Computed values

compound  space group  system  theory  electron affinity [eV]  experiment
tin sulfide (SnS)  P212121  (010) facet, d_slab = 14.8 Å  HSE06  3.71  SnS (Pnma): electron affinity = 3.65 eV (single crystal, 300 K, XPS and IPES)
AsP  P21/m  2D slab, 2 layers thick  optB86b-vdW  4.45  -
ZrSn2Se6  R-3  sheet, 3 layers  LDA  6.07  -
Ga4AlN3P2  C2  (100) facet, d_slab = 15.4 Å  r2SCAN  4.83  -